First-principles data

formula; case; theory; average length of the stretching bonds [angstrom]
α-cristobalite SiO2(101) surface with 4.9 single silanol groups per nm²; "band of the Si-O stretch of O bonded to Hf and Si (mixed with the Hf-O stretch of O bonded to Hf and Si; one mode per cell) at the reacting site before the step O-HfI3* + H → O-HfI2* + HI (earlier: HfI4 binds at O-H and loses I as HI), cell area 1.6 nm²"; rev-vdW-DF2; 1.633